intermetallic SrCu2Ga8 in I4/mmm, (116) slab; r2SCAN meta-GGA; surface energy σ: 0.92 J m⁻²